- tetragonal TaNi3(112) slab: DFT-r2SCAN (remark: on (112), C next to Ta, H to Ni and Ta) r2SCAN CH4* dissociation barrier 0.77 eV, r²SCAN barrier height E_b for dissociative chemisorption of gaseous CH4 0.609 eV, E_TS(CH4 dissociation, r²SCAN) 0.61 eV
- Mg2TiIr3(010) slab (space group No. 65): DFT-r2SCAN (remark: on the MgTiIr2 side of (010), next to Ir) r2SCAN CH4* dissociation barrier 0.55 eV, r²SCAN barrier height E_b for dissociative chemisorption of gaseous CH4 0.465 eV, E_TS(CH4 dissociation, r²SCAN) 0.47 eV